Simulation summary

r²SCAN on HSE06 geometries predicts that the Ga–Pt complex (GaSi–PtSi) in diamond cubic Si (#227) (charge 0, spin 1/2, about Cs symmetry, nucleus: Si with 3 Si at 2.34 to 2.36 Å and 1 Ga at 2.39 Å, 4.01 Å from the atom with the most spin) (remark: the isotropic part lacks core polarization) has an isotropic part of the ²⁹Si hyperfine tensor of -31.8 MHz and an axial component b of the ²⁹Si hyperfine tensor (A∥ = a + 2b) of -5.79 MHz.
DD-PBE0 on HSE06 geometries predicts that a Mn dopant on a Si site (MnSi) in beta-SiC (3C polytype, charge +1, spin 1, about Td symmetry, nucleus: Si with 4 C at 1.88 to 1.89 Å, 4.36 Å from the atom with the most spin, mean of 6 alike) (remark: may be spin-contaminated; the isotropic part lacks core polarization) has an isotropic part of the ²⁹Si hyperfine tensor of -0.54 MHz and an axial component b of the ²⁹Si hyperfine tensor (A∥ = a + 2b) of -0.22 MHz.